Calculated properties

H/Si(100)-(2×1) at one H per dimer atom, reaction Si-H* + MoCl5 → Si-MoCl4* + HCl, lateral cell area: 1.18 nm² / r²SCAN+rVV10 / Mo-Si distance of the bond formed in the reaction, in the product geometry 2.49 Å
freestanding Al$_{2}$O$_{3}$ thin film with (001) surfaces and 6 cation layers derived from the bulk θ structure (C2/m), Miller indices referred to a 11.8 × 2.9 × 5.6 Å cell, 2×1 surface cell, 5 H$_{2}$O adsorbed per 34 Å² cell on each surface / r²SCAN+rVV10 (remark: not checked against measurements) / surface stress σ$_{s}$ parallel to the 5.81 Å side of the cell (+ tensile, − compressive) -1.03 N/m / transverse surface stress (90° to the 5.81 Å cell axis, tensile > 0) 0.38 N/m / absolute shear surface stress along the 5.81 Å lattice vector 0.48 N/m
wurtzite GaN in P63mc, vacancy of Ga next to interstitial H, net spin 1 μB at charge +1 and 2 μB at charge 0 / HISS (remark: the spin is unsure; may be a broken-symmetry spin state; this method missed its lab check) / (+1/0) CTL above the VBM 1.18 eV / (+1/0) CTL below the CBM 2.88 eV
the gas-phase dissociative electron attachment e⁻ + Ga(SiMe3)Cl2 → GaCl2⁻ + SiMe3 / ωB97M-V//ωB97X-D3(BJ) (remark: not checked against measurements) / thermodynamic threshold energy at 0 K 0.08 eV